With r2SCAN+rVV10, against HSE06's band edges, we obtain for hydrogen at an interstitial site in In$_2$Ga$_4$Al$_2$SbAs$_7$ in Pm an E$_C$ − E$_D$ of 0.64 eV, an E$_A$ − E$_V$ of 0.55 eV, a deepest defect level measured from the nearest band edge of 0.55 eV and a defect formation energy of interstitial hydrogen in the +1 charge state for E$_F$ at the top of the valence band of 1.42 eV.
With r2SCAN, against HSE06's band edges, we obtain for interstitial Na in scheelite-type HfSiO4 in I41/a an E$_C$ − E$_D$ of 0.90 eV, an E$_A$ − E$_V$ of 6.02 eV and a deepest defect level measured from the nearest band edge of 0.90 eV.
Calculations on interstitial H in InGaAl2Sb4 in I-42m with r2SCAN, against HSE06's band edges yield an E$_C$ − E$_D$ of 0.68 eV, an E$_A$ − E$_V$ of 0.52 eV, a deepest defect level measured from the nearest band edge of 0.52 eV and a defect formation energy of interstitial hydrogen in the +1 charge state for E$_F$ at the top of the valence band of 1.42 eV.
With r2SCAN+rVV10, against HSE06's band edges, we obtain for a tantalum atom occupying a tin lattice site in tin(IV) fluoride in I4/mmm an E$_C$ − E$_D$ of 1.33 eV and a deepest defect level measured from the nearest band edge of 1.33 eV.
With r2SCAN+rVV10, against HSE06's band edges, we obtain for hydrogen at an interstitial site in TlNdS$_2$ in R$\bar{3}$m (remark: 4f levels left out) an E$_C$ − E$_D$ of 1.33 eV, an E$_A$ − E$_V$ of 0.83 eV and a deepest defect level measured from the nearest band edge of 0.83 eV.
Calculations on hydrogen at an interstitial site in Cu$_2$GaAlTe$_4$ in I$\bar{4}$ with r2SCAN, against HSE06's band edges yield an E$_C$ − E$_D$ of 0.94 eV, an E$_A$ − E$_V$ of 0.63 eV, a deepest defect level measured from the nearest band edge of 0.63 eV and a defect formation energy of interstitial hydrogen in the +1 charge state for E$_F$ at the top of the valence band of 1.36 eV.
With r2SCAN, against HSE06's band edges, we obtain for a cobalt atom occupying a nickel lattice site in KNi$_2$AlO$_6$ in Cmcm an E$_C$ − E$_D$ of 2.40 eV, a deepest defect level measured from the nearest band edge of 0.90 eV, an E$_A$ − E$_V$ of 2.52 eV, a classical carrier capture barrier ΔE$_b$ of 23.39 eV and a peak position of the acceptor luminescence band of 2.34 eV.
With r2SCAN, against HSE06's band edges, we obtain for a carbon atom occupying a nitrogen lattice site in MgGaGeN$_3$ in Cm an E$_C$ − E$_D$ of 2.96 eV, an E$_A$ − E$_V$ of the dopant of 1.75 eV and a deepest defect level measured from the nearest band edge of 1.48 eV.
Calculations on interstitial Ag in ZnAl2O4 spinel in Fd-3m with r2SCAN, against HSE06's band edges yield an E$_C$ − E$_D$ of 1.05 eV and a deepest defect level measured from the nearest band edge of 1.28 eV.
With r2SCAN+rVV10, against HSE06's band edges, we obtain for hydrogen at an interstitial site in Zn$_3$BeTe$_4$ in R3m an E$_C$ − E$_D$ of 2.13 eV, an E$_A$ − E$_V$ of 0.53 eV, a deepest defect level measured from the nearest band edge of 0.53 eV and a defect formation energy of interstitial hydrogen in the +1 charge state for E$_F$ at the top of the valence band of 1.39 eV.
Calculations on hydrogen at an interstitial site in Cd$_2$Be$_5$Te$_7$ in I$\bar{4}$m2 with r2SCAN+rVV10, against HSE06's band edges yield an E$_C$ − E$_D$ of 1.72 eV, an E$_A$ − E$_V$ of 0.60 eV, a deepest defect level measured from the nearest band edge of 0.60 eV and a defect formation energy of interstitial hydrogen in the +1 charge state for E$_F$ at the top of the valence band of 1.44 eV.
Calculations on an indium atom occupying a tin lattice site in Ag$_2$Al$_2$Sn$_3$GeS$_8$ in P2$_1$ with r2SCAN+rVV10, against HSE06's band edges yield an E$_C$ − E$_D$ of 1.53 eV and an E$_A$ − E$_V$ of 1.05 eV.
Calculations on a phosphorus atom occupying a sulfur lattice site in LaScSeS$_2$ in Pnma with r2SCAN, against HSE06's band edges yield an E$_C$ − E$_D$ of 1.85 eV, an E$_A$ − E$_V$ of 0.75 eV, a deepest defect level measured from the nearest band edge of 0.75 eV, a peak position of the acceptor luminescence band of 1.35 eV and a classical carrier capture barrier ΔE$_b$ of 0.97 eV.
Calculations on a germanium atom occupying an arsenic lattice site in BiAs$_3$O$_6$ in P2$_1$ with r2SCAN+rVV10, against HSE06's band edges (remark: relaxed again to a b axis 7% shorter than its try's) yield an E$_C$ − E$_D$ of 2.28 eV, an E$_A$ − E$_V$ of 1.86 eV and a deepest defect level measured from the nearest band edge of 1.86 eV.
With r2SCAN, against HSE06's band edges, we obtain for hydrogen at an interstitial site in CuAlI$_4$ in I$\bar{4}$ an E$_C$ − E$_D$ of 2.61 eV, an E$_A$ − E$_V$ of 1.82 eV, a deepest defect level measured from the nearest band edge of 1.82 eV and a defect formation energy of interstitial hydrogen in the +1 charge state for E$_F$ at the top of the valence band of 0.87 eV.
Calculations on a sodium atom occupying a magnesium lattice site in LiMg$_{15}$Al$_2$Te$_{18}$ in P$\bar{1}$ with r2SCAN, against HSE06's band edges yield an E$_C$ − E$_D$ of 1.19 eV, a deepest defect level measured from the nearest band edge of 1.22 eV and an E$_A$ − E$_V$ of 1.74 eV.